Relaxed structures from a DFT study of these cases:
- a 2-atom Zn cluster on Ta(110)
- a single Zn adatom on Ta(110)
- a 3-atom Zn cluster on Ta(110)
- a 4-atom Zn cluster on Ta(110)
- a 5-atom Zn cluster on Ta(110)
- a 6-atom Zn cluster on Ta(110)

They can include metastable forms and reference structures, such as a clean host or a free molecule. Learned potentials proposed many of the starting structures, and made any amorphous part.

A slab (Ta96Zn5), relaxed in PBEsol with the first 48 atoms held:
101
Lattice="11.3674 -8.038 0 7.5783 10.7173 0 0 0 25.4016" pbc="T T F"
Ta 7.579 -5.358 1.992
Ta 10.42 -5.358 1.992
Ta 3.789 -2.68 1.992
Ta 6.631 -2.68 1.992
Ta 9.473 -2.68 1.992
Ta 12.314 -2.68 1.992
Ta 0 0 1.992
Ta 2.842 0 1.992
Ta 5.684 0 1.992
Ta 8.526 0 1.992
Ta 11.367 0 1.992
Ta 14.209 0 1.992
Ta 1.895 2.68 1.992
Ta 4.737 2.68 1.992
Ta 7.579 2.68 1.992
Ta 10.42 2.68 1.992
Ta 13.262 2.68 1.992
Ta 16.104 2.68 1.992
Ta 3.789 5.358 1.992
Ta 6.631 5.358 1.992
Ta 9.473 5.358 1.992
Ta 12.314 5.358 1.992
Ta 5.684 8.038 1.992
Ta 8.526 8.038 1.992
Ta 9.473 -6.698 4.312
Ta 5.684 -4.019 4.312
Ta 8.526 -4.019 4.312
Ta 11.367 -4.019 4.312
Ta 1.895 -1.34 4.312
Ta 4.737 -1.34 4.312
Ta 7.579 -1.34 4.312
Ta 10.42 -1.34 4.312
Ta 13.262 -1.34 4.312
Ta 0.947 1.34 4.312
Ta 3.789 1.34 4.312
Ta 6.631 1.34 4.312
Ta 9.473 1.34 4.312
Ta 12.314 1.34 4.312
Ta 15.156 1.34 4.312
Ta 2.842 4.019 4.312
Ta 5.684 4.019 4.312
Ta 8.526 4.019 4.312
Ta 11.367 4.019 4.312
Ta 14.209 4.019 4.312
Ta 4.737 6.698 4.312
Ta 7.579 6.698 4.312
Ta 10.42 6.698 4.312
Ta 6.631 9.378 4.312
Ta 7.583 -5.363 6.612
Ta 10.421 -5.358 6.614
Ta 3.787 -2.674 6.614
Ta 6.633 -2.685 6.614
Ta 9.467 -2.683 6.619
Ta 12.296 -2.683 6.615
Ta 0 0.001 6.611
Ta 2.837 0.004 6.611
Ta 5.681 -0.005 6.618
Ta 8.521 -0.002 6.613
Ta 11.347 0.001 6.627
Ta 14.211 0.012 6.619
Ta 1.892 2.677 6.61
Ta 4.734 2.665 6.614
Ta 7.581 2.677 6.618
Ta 10.418 2.682 6.619
Ta 13.264 2.693 6.616
Ta 16.107 2.681 6.611
Ta 3.788 5.348 6.623
Ta 6.652 5.36 6.626
Ta 9.477 5.361 6.614
Ta 12.318 5.363 6.618
Ta 5.701 8.039 6.621
Ta 8.53 8.042 6.619
Ta 12.316 -6.679 8.835
Ta 8.548 -4.053 8.842
Ta 5.708 -4.021 8.839
Ta 7.569 -1.352 8.832
Ta 1.875 -1.306 8.843
Ta 4.712 -1.336 8.84
Ta 13.152 -1.262 8.811
Ta 6.644 1.31 8.845
Ta 9.441 1.347 8.847
Ta 12.259 1.408 8.85
Ta 5.74 3.952 8.843
Ta 8.558 4.015 8.846
Ta 11.355 4.048 8.846
Ta 17.05 4.001 8.837
Ta 4.839 6.615 8.83
Ta 10.429 6.71 8.832
Ta 11.376 -3.984 8.889
Ta 10.367 -1.34 8.876
Ta 3.789 1.326 8.864
Ta 15.14 1.348 8.873
Ta 2.859 4.009 8.875
Ta 14.21 4.033 8.863
Ta 7.625 6.703 8.877
Ta 6.628 9.349 8.884
Zn 13.027 -2.75 11.033
Zn 16.389 0.125 11.024
Zn 13.685 0.349 10.968
Zn 4.332 4.934 10.985
Zn 14.739 -1.343 12.356

A slab (Ta96Zn6), relaxed in r2SCAN+rVV10 with the first 48 atoms held:
102
Lattice="11.4114 -8.0691 0 7.6076 10.7588 0 0 0 25.5" pbc="T T F"
Ta 7.608 -5.379 2
Ta 10.46 -5.379 2
Ta 3.804 -2.69 2
Ta 6.657 -2.69 2
Ta 9.51 -2.69 2
Ta 12.362 -2.69 2
Ta 0 0 2
Ta 2.853 0 2
Ta 5.706 0 2
Ta 8.559 0 2
Ta 11.411 0 2
Ta 14.264 0 2
Ta 1.902 2.69 2
Ta 4.755 2.69 2
Ta 7.608 2.69 2
Ta 10.46 2.69 2
Ta 13.313 2.69 2
Ta 16.166 2.69 2
Ta 3.804 5.379 2
Ta 6.657 5.379 2
Ta 9.51 5.379 2
Ta 12.362 5.379 2
Ta 5.706 8.069 2
Ta 8.559 8.069 2
Ta 9.51 -6.724 4.329
Ta 5.706 -4.035 4.329
Ta 8.559 -4.035 4.329
Ta 11.411 -4.035 4.329
Ta 1.902 -1.345 4.329
Ta 4.755 -1.345 4.329
Ta 7.608 -1.345 4.329
Ta 10.46 -1.345 4.329
Ta 13.313 -1.345 4.329
Ta 0.951 1.345 4.329
Ta 3.804 1.345 4.329
Ta 6.657 1.345 4.329
Ta 9.51 1.345 4.329
Ta 12.362 1.345 4.329
Ta 15.215 1.345 4.329
Ta 2.853 4.035 4.329
Ta 5.706 4.035 4.329
Ta 8.559 4.035 4.329
Ta 11.411 4.035 4.329
Ta 14.264 4.035 4.329
Ta 4.755 6.724 4.329
Ta 7.608 6.724 4.329
Ta 10.46 6.724 4.329
Ta 6.657 9.414 4.329
Ta 7.602 -5.359 6.608
Ta 10.439 -5.41 6.605
Ta 3.805 -2.688 6.634
Ta 6.652 -2.679 6.628
Ta 9.485 -2.699 6.627
Ta 12.341 -2.72 6.647
Ta 0.021 0.001 6.608
Ta 2.864 -0.001 6.628
Ta 5.713 0.01 6.643
Ta 1.902 2.664 6.627
Ta 13.316 2.716 6.643
Ta 16.178 2.706 6.629
Ta 12.352 5.39 6.642
Ta 5.729 8.08 6.643
Ta 8.572 8.062 6.642
Ta 8.555 0.011 6.655
Ta 11.396 -0.012 6.668
Ta 14.278 0.02 6.672
Ta 4.767 2.69 6.655
Ta 7.612 2.696 6.655
Ta 10.456 2.693 6.685
Ta 3.798 5.361 6.668
Ta 6.661 5.376 6.685
Ta 9.507 5.376 6.654
Ta 11.327 -4.154 8.858
Ta 5.706 -3.99 8.891
Ta 8.526 -4.035 8.888
Ta 10.36 -1.429 8.922
Ta 13.269 -1.409 8.858
Ta 1.944 -1.329 8.891
Ta 4.752 -1.349 8.879
Ta 7.564 -1.334 8.895
Ta 0.962 1.314 8.888
Ta 3.828 1.307 8.894
Ta 6.678 1.376 8.891
Ta 12.331 1.435 8.878
Ta 2.807 3.913 8.922
Ta 8.558 4.034 8.89
Ta 17.105 4.017 8.917
Ta 11.425 4.072 8.937
Ta 14.243 4.142 8.877
Ta 4.851 6.724 8.879
Ta 7.639 6.749 8.937
Ta 10.464 6.729 8.888
Ta 6.765 9.429 8.877
Ta 9.543 1.296 8.964
Ta 15.316 1.487 8.959
Ta 5.648 4.05 8.964
Zn 12.345 -2.712 10.899
Zn 15.031 -2.524 10.89
Zn 11.626 -0.117 10.89
Zn 16.831 0.202 10.944
Zn 13.597 2.489 10.944
Zn 14.243 -0.027 10.957

A slab (Ta96Zn6), relaxed in r2SCAN+rVV10 with the first 48 atoms held:
102
Lattice="11.4114 -8.0691 0 7.6076 10.7588 0 0 0 25.5" pbc="T T F"
Ta 7.608 -5.379 2
Ta 10.46 -5.379 2
Ta 3.804 -2.69 2
Ta 6.657 -2.69 2
Ta 9.51 -2.69 2
Ta 12.362 -2.69 2
Ta 0 0 2
Ta 2.853 0 2
Ta 5.706 0 2
Ta 8.559 0 2
Ta 11.411 0 2
Ta 14.264 0 2
Ta 1.902 2.69 2
Ta 4.755 2.69 2
Ta 7.608 2.69 2
Ta 10.46 2.69 2
Ta 13.313 2.69 2
Ta 16.166 2.69 2
Ta 3.804 5.379 2
Ta 6.657 5.379 2
Ta 9.51 5.379 2
Ta 12.362 5.379 2
Ta 5.706 8.069 2
Ta 8.559 8.069 2
Ta 9.51 -6.724 4.329
Ta 5.706 -4.035 4.329
Ta 8.559 -4.035 4.329
Ta 11.411 -4.035 4.329
Ta 1.902 -1.345 4.329
Ta 4.755 -1.345 4.329
Ta 7.608 -1.345 4.329
Ta 10.46 -1.345 4.329
Ta 13.313 -1.345 4.329
Ta 0.951 1.345 4.329
Ta 3.804 1.345 4.329
Ta 6.657 1.345 4.329
Ta 9.51 1.345 4.329
Ta 12.362 1.345 4.329
Ta 15.215 1.345 4.329
Ta 2.853 4.035 4.329
Ta 5.706 4.035 4.329
Ta 8.559 4.035 4.329
Ta 11.411 4.035 4.329
Ta 14.264 4.035 4.329
Ta 4.755 6.724 4.329
Ta 7.608 6.724 4.329
Ta 10.46 6.724 4.329
Ta 6.657 9.414 4.329
Ta 7.608 -5.354 6.629
Ta 10.48 -5.353 6.608
Ta 6.646 -2.688 6.629
Ta 9.49 -2.691 6.611
Ta 12.351 -2.705 6.632
Ta 0.024 0.009 6.629
Ta 2.858 -0.009 6.629
Ta 5.704 -0.002 6.637
Ta 8.544 0.006 6.643
Ta 11.387 -0.011 6.644
Ta 1.907 2.671 6.612
Ta 4.765 2.678 6.642
Ta 16.187 2.719 6.645
Ta 3.801 5.353 6.643
Ta 11.404 8.059 6.646
Ta 14.25 -0.02 6.671
Ta 7.611 2.694 6.656
Ta 10.456 2.693 6.687
Ta 13.319 2.709 6.67
Ta 6.662 5.376 6.687
Ta 9.506 5.373 6.659
Ta 12.351 5.381 6.657
Ta 5.722 8.081 6.669
Ta 8.564 8.059 6.657
Ta 15.262 1.412 8.848
Ta 9.585 -6.619 8.865
Ta 5.684 -3.995 8.897
Ta 8.554 -4.007 8.889
Ta 11.423 -4.02 8.913
Ta 1.946 -1.351 8.897
Ta 7.569 -1.363 8.893
Ta 10.359 -1.358 8.883
Ta 4.757 -1.342 8.882
Ta 0.979 1.35 8.889
Ta 3.799 1.303 8.893
Ta 6.653 1.339 8.889
Ta 9.474 1.319 8.936
Ta 12.261 1.345 8.88
Ta 2.874 3.937 8.884
Ta 5.693 3.992 8.936
Ta 8.561 4.037 8.895
Ta 14.306 4.156 8.925
Ta 4.791 6.629 8.877
Ta 10.44 6.695 8.896
Ta 6.756 9.492 8.925
Ta 13.221 -1.475 8.953
Ta 11.469 4.021 8.964
Ta 7.577 6.773 8.964
Zn 16.898 0.107 10.896
Zn 13.486 2.525 10.895
Zn 16.166 2.693 10.912
Zn 14.935 -2.467 10.953
Zn 11.71 -0.195 10.953
Zn 14.29 0.042 10.961

A slab (Ta96Zn6), relaxed in r2SCAN+rVV10 with the first 48 atoms held:
102
Lattice="11.4114 -8.0691 0 7.6076 10.7588 0 0 0 25.5" pbc="T T F"
Ta 7.608 -5.379 2
Ta 10.46 -5.379 2
Ta 3.804 -2.69 2
Ta 6.657 -2.69 2
Ta 9.51 -2.69 2
Ta 12.362 -2.69 2
Ta 0 0 2
Ta 2.853 0 2
Ta 5.706 0 2
Ta 8.559 0 2
Ta 11.411 0 2
Ta 14.264 0 2
Ta 1.902 2.69 2
Ta 4.755 2.69 2
Ta 7.608 2.69 2
Ta 10.46 2.69 2
Ta 13.313 2.69 2
Ta 16.166 2.69 2
Ta 3.804 5.379 2
Ta 6.657 5.379 2
Ta 9.51 5.379 2
Ta 12.362 5.379 2
Ta 5.706 8.069 2
Ta 8.559 8.069 2
Ta 9.51 -6.724 4.329
Ta 5.706 -4.035 4.329
Ta 8.559 -4.035 4.329
Ta 11.411 -4.035 4.329
Ta 1.902 -1.345 4.329
Ta 4.755 -1.345 4.329
Ta 7.608 -1.345 4.329
Ta 10.46 -1.345 4.329
Ta 13.313 -1.345 4.329
Ta 0.951 1.345 4.329
Ta 3.804 1.345 4.329
Ta 6.657 1.345 4.329
Ta 9.51 1.345 4.329
Ta 12.362 1.345 4.329
Ta 15.215 1.345 4.329
Ta 2.853 4.035 4.329
Ta 5.706 4.035 4.329
Ta 8.559 4.035 4.329
Ta 11.411 4.035 4.329
Ta 14.264 4.035 4.329
Ta 4.755 6.724 4.329
Ta 7.608 6.724 4.329
Ta 10.46 6.724 4.329
Ta 6.657 9.414 4.329
Ta 6.666 -2.684 6.643
Ta 9.528 -2.701 6.632
Ta 12.368 -2.697 6.63
Ta 15.208 -2.691 6.628
Ta 5.71 0.015 6.625
Ta 8.577 0.019 6.597
Ta 11.424 -0.007 6.621
Ta 14.265 0.004 6.636
Ta 1.898 2.681 6.648
Ta 4.747 2.692 6.633
Ta 7.6 2.703 6.625
Ta 10.444 2.674 6.602
Ta 13.323 2.691 6.641
Ta 6.635 5.374 6.607
Ta 9.499 5.386 6.643
Ta 10.462 -5.401 6.665
Ta 2.85 0.004 6.655
Ta 17.115 0.014 6.667
Ta 16.176 2.697 6.672
Ta 12.359 5.377 6.66
Ta 15.222 5.372 6.683
Ta 8.559 8.081 6.682
Ta 11.408 8.058 6.687
Ta 7.606 10.752 6.676
Ta 7.707 -1.265 8.828
Ta 11.358 3.909 8.828
Ta 12.352 -6.716 8.916
Ta 5.781 -4.017 8.897
Ta 8.618 -3.995 8.936
Ta 11.443 -4.047 8.884
Ta 10.498 -1.356 8.878
Ta 16.101 -1.364 8.894
Ta 4.838 -1.261 8.905
Ta 13.302 -1.342 8.877
Ta 9.499 1.342 8.862
Ta 12.376 1.315 8.876
Ta 15.215 1.34 8.899
Ta 3.775 1.369 8.89
Ta 6.656 1.367 8.885
Ta 2.874 4.04 8.875
Ta 5.709 4.038 8.872
Ta 17.078 4.046 8.947
Ta 8.54 4.051 8.902
Ta 7.491 6.709 8.851
Ta 1.937 -1.294 8.961
Ta 14.228 3.997 8.954
Ta 10.415 6.598 8.995
Ta 6.674 9.409 8.952
Zn 12.085 5.33 10.932
Zn 8.785 7.806 10.915
Zn 7.252 -5.106 11.029
Zn 3.804 -2.65 10.99
Zn 6.436 -2.186 10.973
Zn 5.452 -3.824 12.511

A slab (Ta96Zn6), relaxed in r2SCAN+rVV10 with the first 48 atoms held:
102
Lattice="11.4114 -8.0691 0 7.6076 10.7588 0 0 0 25.5" pbc="T T F"
Ta 7.608 -5.379 2
Ta 10.46 -5.379 2
Ta 3.804 -2.69 2
Ta 6.657 -2.69 2
Ta 9.51 -2.69 2
Ta 12.362 -2.69 2
Ta 0 0 2
Ta 2.853 0 2
Ta 5.706 0 2
Ta 8.559 0 2
Ta 11.411 0 2
Ta 14.264 0 2
Ta 1.902 2.69 2
Ta 4.755 2.69 2
Ta 7.608 2.69 2
Ta 10.46 2.69 2
Ta 13.313 2.69 2
Ta 16.166 2.69 2
Ta 3.804 5.379 2
Ta 6.657 5.379 2
Ta 9.51 5.379 2
Ta 12.362 5.379 2
Ta 5.706 8.069 2
Ta 8.559 8.069 2
Ta 9.51 -6.724 4.329
Ta 5.706 -4.035 4.329
Ta 8.559 -4.035 4.329
Ta 11.411 -4.035 4.329
Ta 1.902 -1.345 4.329
Ta 4.755 -1.345 4.329
Ta 7.608 -1.345 4.329
Ta 10.46 -1.345 4.329
Ta 13.313 -1.345 4.329
Ta 0.951 1.345 4.329
Ta 3.804 1.345 4.329
Ta 6.657 1.345 4.329
Ta 9.51 1.345 4.329
Ta 12.362 1.345 4.329
Ta 15.215 1.345 4.329
Ta 2.853 4.035 4.329
Ta 5.706 4.035 4.329
Ta 8.559 4.035 4.329
Ta 11.411 4.035 4.329
Ta 14.264 4.035 4.329
Ta 4.755 6.724 4.329
Ta 7.608 6.724 4.329
Ta 10.46 6.724 4.329
Ta 6.657 9.414 4.329
Ta 7.609 -5.38 6.631
Ta 10.455 -5.394 6.615
Ta 3.794 -2.683 6.624
Ta 6.637 -2.706 6.599
Ta 9.497 -2.704 6.628
Ta 0.005 -0.003 6.623
Ta 2.854 0.005 6.637
Ta 5.699 0.004 6.647
Ta 13.322 2.706 6.628
Ta 16.178 2.699 6.615
Ta 9.504 5.385 6.647
Ta 12.371 5.404 6.6
Ta 8.554 8.067 6.637
Ta 12.361 -2.698 6.652
Ta 8.55 -0.004 6.668
Ta 11.413 -0.001 6.704
Ta 14.271 0.004 6.652
Ta 1.915 2.689 6.651
Ta 4.766 2.693 6.654
Ta 7.612 2.687 6.684
Ta 10.461 2.699 6.668
Ta 3.811 5.374 6.678
Ta 6.657 5.368 6.654
Ta 5.71 8.058 6.651
Ta 9.5 -6.717 8.866
Ta 11.431 -4.127 8.877
Ta 5.709 -4.037 8.865
Ta 8.57 -4.036 8.91
Ta 10.365 -1.479 8.948
Ta 4.705 -1.357 8.893
Ta 7.486 -1.405 8.856
Ta 13.369 -1.384 8.879
Ta 1.898 -1.342 8.882
Ta 0.95 1.31 8.882
Ta 6.663 1.302 8.94
Ta 3.808 1.355 8.883
Ta 15.309 1.358 8.877
Ta 12.458 1.48 8.948
Ta 2.851 4.022 8.937
Ta 5.71 4.032 8.895
Ta 8.601 4.043 8.94
Ta 14.269 4.025 8.91
Ta 11.428 4.17 8.856
Ta 4.766 6.73 8.937
Ta 7.6 6.717 8.883
Ta 10.455 6.775 8.893
Ta 6.689 9.427 8.882
Ta 9.468 1.374 8.962
Zn 8.687 -0.228 10.921
Zn 11.261 0.107 10.948
Zn 10.717 2.645 10.921
Zn 11.998 -2.496 10.97
Zn 13.96 0.28 10.97
Zn 12.57 -0.819 12.79

A slab (Ta96Zn6), relaxed in r2SCAN+rVV10 with the first 48 atoms held:
102
Lattice="11.4114 -8.0691 0 7.6076 10.7588 0 0 0 25.5" pbc="T T F"
Ta 7.608 -5.379 2
Ta 10.46 -5.379 2
Ta 3.804 -2.69 2
Ta 6.657 -2.69 2
Ta 9.51 -2.69 2
Ta 12.362 -2.69 2
Ta 0 0 2
Ta 2.853 0 2
Ta 5.706 0 2
Ta 8.559 0 2
Ta 11.411 0 2
Ta 14.264 0 2
Ta 1.902 2.69 2
Ta 4.755 2.69 2
Ta 7.608 2.69 2
Ta 10.46 2.69 2
Ta 13.313 2.69 2
Ta 16.166 2.69 2
Ta 3.804 5.379 2
Ta 6.657 5.379 2
Ta 9.51 5.379 2
Ta 12.362 5.379 2
Ta 5.706 8.069 2
Ta 8.559 8.069 2
Ta 9.51 -6.724 4.329
Ta 5.706 -4.035 4.329
Ta 8.559 -4.035 4.329
Ta 11.411 -4.035 4.329
Ta 1.902 -1.345 4.329
Ta 4.755 -1.345 4.329
Ta 7.608 -1.345 4.329
Ta 10.46 -1.345 4.329
Ta 13.313 -1.345 4.329
Ta 0.951 1.345 4.329
Ta 3.804 1.345 4.329
Ta 6.657 1.345 4.329
Ta 9.51 1.345 4.329
Ta 12.362 1.345 4.329
Ta 15.215 1.345 4.329
Ta 2.853 4.035 4.329
Ta 5.706 4.035 4.329
Ta 8.559 4.035 4.329
Ta 11.411 4.035 4.329
Ta 14.264 4.035 4.329
Ta 4.755 6.724 4.329
Ta 7.608 6.724 4.329
Ta 10.46 6.724 4.329
Ta 6.657 9.414 4.329
Ta 7.607 -5.369 6.636
Ta 10.452 -5.386 6.624
Ta 6.644 -2.703 6.617
Ta 0.002 0.002 6.623
Ta 14.277 -0.004 6.646
Ta 10.474 2.704 6.639
Ta 13.325 2.708 6.608
Ta 16.182 2.702 6.613
Ta 6.66 5.363 6.641
Ta 9.508 5.376 6.634
Ta 12.366 5.386 6.625
Ta 5.717 8.058 6.641
Ta 8.552 8.064 6.626
Ta 11.387 8.056 6.603
Ta 9.502 -2.688 6.653
Ta 12.365 -2.699 6.659
Ta 2.845 0.011 6.652
Ta 5.701 0.011 6.67
Ta 8.562 -0.002 6.683
Ta 11.404 -0.009 6.683
Ta 1.907 2.692 6.652
Ta 4.755 2.685 6.668
Ta 7.615 2.69 6.655
Ta 3.814 5.364 6.679
Ta 12.342 -6.745 8.881
Ta 11.434 -4.108 8.874
Ta 5.728 -4.045 8.882
Ta 8.584 -4.031 8.919
Ta 4.608 -1.391 8.851
Ta 7.487 -1.423 8.916
Ta 13.426 -1.381 8.882
Ta 3.825 1.324 8.941
Ta 15.297 1.344 8.869
Ta 6.686 1.395 8.946
Ta 9.577 1.417 8.926
Ta 12.425 1.458 8.877
Ta 2.84 4.008 8.946
Ta 5.705 4.029 8.908
Ta 14.255 4.033 8.882
Ta 17.106 4.03 8.866
Ta 8.554 4.052 8.897
Ta 11.416 4.092 8.899
Ta 4.806 6.724 8.929
Ta 7.626 6.71 8.866
Ta 10.462 6.729 8.873
Ta 6.681 9.42 8.885
Ta 9.456 9.413 8.898
Ta 10.38 -1.418 8.982
Zn 5.912 -0.278 10.887
Zn 8.627 -0.113 10.909
Zn 12.076 -2.529 10.964
Zn 11.205 0.257 10.958
Zn 13.872 0.452 10.986
Zn 12.576 -0.817 12.712

A slab (Ta96Zn6), relaxed in RPBE with the first 48 atoms held:
102
Lattice="11.5673 -8.1793 0 7.7115 10.9058 0 0 0 25.8483" pbc="T T F"
Ta 7.712 -5.453 2.027
Ta 10.603 -5.452 2.027
Ta 3.856 -2.727 2.027
Ta 6.748 -2.727 2.027
Ta 9.64 -2.727 2.027
Ta 12.531 -2.727 2.027
Ta 0 0 2.027
Ta 2.892 0 2.027
Ta 5.784 0 2.027
Ta 8.676 0 2.027
Ta 11.567 0 2.027
Ta 14.459 0 2.027
Ta 1.928 2.727 2.027
Ta 4.82 2.727 2.027
Ta 7.712 2.727 2.027
Ta 10.603 2.727 2.027
Ta 13.495 2.727 2.027
Ta 16.387 2.727 2.027
Ta 3.856 5.452 2.027
Ta 6.748 5.452 2.027
Ta 9.64 5.452 2.027
Ta 12.531 5.452 2.027
Ta 5.784 8.179 2.027
Ta 8.676 8.179 2.027
Ta 9.64 -6.816 4.388
Ta 5.784 -4.09 4.388
Ta 8.676 -4.09 4.388
Ta 11.567 -4.09 4.388
Ta 1.928 -1.363 4.388
Ta 4.82 -1.363 4.388
Ta 7.712 -1.363 4.388
Ta 10.603 -1.363 4.388
Ta 13.495 -1.363 4.388
Ta 0.964 1.363 4.388
Ta 3.856 1.363 4.388
Ta 6.748 1.363 4.388
Ta 9.64 1.363 4.388
Ta 12.531 1.363 4.388
Ta 15.423 1.363 4.388
Ta 2.892 4.09 4.388
Ta 5.784 4.09 4.388
Ta 8.676 4.09 4.388
Ta 11.567 4.09 4.388
Ta 14.459 4.09 4.388
Ta 4.82 6.816 4.388
Ta 7.712 6.816 4.388
Ta 10.603 6.816 4.388
Ta 6.748 9.542 4.388
Ta 10.583 -5.482 6.692
Ta 7.706 -5.432 6.697
Ta 3.856 -2.727 6.726
Ta 6.742 -2.716 6.72
Ta 9.619 -2.734 6.717
Ta 12.515 -2.749 6.742
Ta 0.021 0.001 6.697
Ta 2.904 -0.002 6.72
Ta 5.792 0.011 6.736
Ta 8.676 0.011 6.749
Ta 1.928 2.705 6.717
Ta 4.83 2.731 6.749
Ta 7.717 2.734 6.748
Ta 13.499 2.746 6.737
Ta 16.397 2.74 6.724
Ta 9.635 5.447 6.747
Ta 12.521 5.46 6.735
Ta 5.8 8.189 6.737
Ta 8.686 8.172 6.735
Ta 11.558 -0.013 6.766
Ta 14.47 0.016 6.782
Ta 10.603 2.726 6.776
Ta 3.847 5.44 6.765
Ta 6.747 5.452 6.776
Ta 11.487 -4.203 8.963
Ta 8.64 -4.087 8.994
Ta 5.779 -4.045 9
Ta 1.972 -1.352 9
Ta 4.817 -1.367 8.989
Ta 7.67 -1.353 9.005
Ta 10.506 -1.449 9.035
Ta 13.44 -1.442 9.024
Ta 0.979 1.331 8.994
Ta 3.88 1.328 9.004
Ta 6.769 1.393 9
Ta 12.514 1.448 9.008
Ta 2.844 3.97 9.035
Ta 8.673 4.086 9.001
Ta 11.577 4.12 9.045
Ta 17.343 4.079 9.019
Ta 14.444 4.197 8.982
Ta 4.905 6.828 9.008
Ta 7.737 6.835 9.045
Ta 10.605 6.818 8.999
Ta 6.853 9.564 8.982
Ta 9.677 1.319 9.069
Ta 15.528 1.511 9.097
Ta 5.73 4.11 9.069
Zn 12.48 -2.798 11.107
Zn 15.297 -2.618 11.081
Zn 11.71 -0.082 11.081
Zn 17.133 0.217 11.129
Zn 13.772 2.594 11.129
Zn 14.444 -0.02 11.156

A slab (Ta96Zn6), relaxed in PBEsol with the first 48 atoms held:
102
Lattice="11.3674 -8.038 0 7.5783 10.7173 0 0 0 25.4016" pbc="T T F"
Ta 7.579 -5.358 1.992
Ta 10.42 -5.358 1.992
Ta 3.789 -2.68 1.992
Ta 6.631 -2.68 1.992
Ta 9.473 -2.68 1.992
Ta 12.314 -2.68 1.992
Ta 0 0 1.992
Ta 2.842 0 1.992
Ta 5.684 0 1.992
Ta 8.526 0 1.992
Ta 11.367 0 1.992
Ta 14.209 0 1.992
Ta 1.895 2.68 1.992
Ta 4.737 2.68 1.992
Ta 7.579 2.68 1.992
Ta 10.42 2.68 1.992
Ta 13.262 2.68 1.992
Ta 16.104 2.68 1.992
Ta 3.789 5.358 1.992
Ta 6.631 5.358 1.992
Ta 9.473 5.358 1.992
Ta 12.314 5.358 1.992
Ta 5.684 8.038 1.992
Ta 8.526 8.038 1.992
Ta 9.473 -6.698 4.312
Ta 5.684 -4.019 4.312
Ta 8.526 -4.019 4.312
Ta 11.367 -4.019 4.312
Ta 1.895 -1.34 4.312
Ta 4.737 -1.34 4.312
Ta 7.579 -1.34 4.312
Ta 10.42 -1.34 4.312
Ta 13.262 -1.34 4.312
Ta 0.947 1.34 4.312
Ta 3.789 1.34 4.312
Ta 6.631 1.34 4.312
Ta 9.473 1.34 4.312
Ta 12.314 1.34 4.312
Ta 15.156 1.34 4.312
Ta 2.842 4.019 4.312
Ta 5.684 4.019 4.312
Ta 8.526 4.019 4.312
Ta 11.367 4.019 4.312
Ta 14.209 4.019 4.312
Ta 4.737 6.698 4.312
Ta 7.579 6.698 4.312
Ta 10.42 6.698 4.312
Ta 6.631 9.378 4.312
Ta 10.402 -5.384 6.576
Ta 7.573 -5.342 6.584
Ta 3.789 -2.68 6.61
Ta 6.627 -2.671 6.604
Ta 9.453 -2.684 6.6
Ta 12.3 -2.7 6.622
Ta 0.017 0.001 6.584
Ta 2.851 -0.001 6.604
Ta 5.691 0.011 6.62
Ta 8.525 0.012 6.63
Ta 11.352 -0.01 6.64
Ta 1.897 2.659 6.6
Ta 4.748 2.683 6.63
Ta 7.583 2.686 6.632
Ta 13.265 2.701 6.618
Ta 16.111 2.69 6.604
Ta 3.784 5.341 6.64
Ta 9.469 5.353 6.63
Ta 12.303 5.364 6.616
Ta 5.703 8.048 6.618
Ta 8.535 8.029 6.616
Ta 14.221 0.016 6.651
Ta 10.417 2.681 6.656
Ta 6.634 5.356 6.656
Ta 11.29 -4.128 8.816
Ta 5.684 -3.981 8.849
Ta 8.494 -4.018 8.845
Ta 13.222 -1.396 8.837
Ta 1.93 -1.327 8.849
Ta 4.733 -1.344 8.839
Ta 0.959 1.31 8.844
Ta 12.286 1.418 8.839
Ta 14.192 4.117 8.846
Ta 4.82 6.697 8.839
Ta 6.729 9.394 8.846
Ta 10.332 -1.418 8.89
Ta 7.542 -1.329 8.855
Ta 3.811 1.309 8.855
Ta 9.506 1.295 8.919
Ta 6.65 1.367 8.854
Ta 15.251 1.473 8.929
Ta 2.797 3.91 8.89
Ta 5.63 4.035 8.919
Ta 8.525 4.019 8.854
Ta 11.38 4.048 8.897
Ta 17.042 4.006 8.86
Ta 7.601 6.72 8.897
Ta 10.421 6.699 8.851
Zn 12.29 -2.711 10.871
Zn 14.981 -2.512 10.869
Zn 11.581 -0.108 10.868
Zn 14.191 -0.024 10.948
Zn 16.764 0.195 10.912
Zn 13.539 2.475 10.912
